First-principles data

| crystal | symmetry | system | functional | remark | result |
|---|---|---|---|---|---|
| zincite (ZnO) | - | interstitial Pd, minimum-energy geometry along the jump path | HSE | a rival form or path lies close; the supercell may bias an open shell's anisotropy; not checked against measurements | lowest principal value of the elastic dipole (positive if it expands the crystal) (charge +1, Fermi level at the valence band top) 15.4 eV; middle principal value of the elastic dipole (positive if it expands the crystal) (charge +1, Fermi level at the valence band top) 16.6 eV; highest principal value of the elastic dipole (positive if it expands the crystal) (charge +1, Fermi level at the valence band top) 20.1 eV |
| fluorinated monoclinic ZrO2(-111), with 18.0 F per nm² | - | ligand transfer F* + AlCl(CH3)2 → Cl* + AlF(CH3)2, which hands Cl to a top Zr atom (originally bonded to 5 F and 3 O; already with 2 Cl in place of as many F), 1.33 nm² cell | r²SCAN+rVV10 | the ligand ends on another atom; the starting surface has a lower form; the surface is metastable, as it has a lower form | Cl-Zr distance in the product between the atoms that were meant to bond 4.33 Å |
| 4H-SiC | P63mc, no. 186 | Ge atom occupying a Si lattice site paired with a missing Si atom, hh configuration (hexagonal Si site + hexagonal Si site), total magnetic moment 3 μB for q = -1 and 2 μB for q = -2, metastable configuration for q = -2 | DD-r²SCAN | the spin is unsure; the pair isn't bound at some charges; such values missed their lab check | relaxation energy (charge -1, from the geometry of charge -2) 0.37 eV; Huang Rhys factor (charge -1, from the geometry of charge -2) 5.7; effective phonon energy (charge -1, along the -1/-2 configuration coordinate) 58 meV; relaxation energy (charge -2, from the geometry of charge -1) 0.38 eV; Huang Rhys factor (charge -2, from the geometry of charge -1) 5.5; effective phonon energy (charge -2, along the -1/-2 configuration coordinate) 62 meV |
| Ti2AlC | P63/mmc, no. 194 | migration of the Li interstitial | RPBE on r²SCAN geometries | not checked against measurements | migration barrier (within the (001) plane) 0.44 eV; upper bound on the migration barrier (in all three dimensions) 4.35 eV; solution energy at the highest saddle (against bulk Li) 1.55 eV |